bare Co(0001) surface, surface Co atom (bonded to 9 Co, and to 2 C and Mo of the adsorbate; 0.3 Å above the adsorbate-free surface's top heavy atom) beside intact adsorbed Mo(C6H6)2, adsorbed at a surface density of 1.19 × 10¹⁴ per cm² by r2SCAN on r2SCAN+rVV10 geometries (remark: partly dissociated, with a bond stretched by over 18%) => net Bader charge of the cobalt atom in the ground state 0.14 e, Bader charge on Co in the core-hole state, including the charge of the hole 0.03 e, Co local magnetic moment (spin part, ground state) 1.79 μ_B, m_spin at the Co site (core hole present) 0.42 μ_B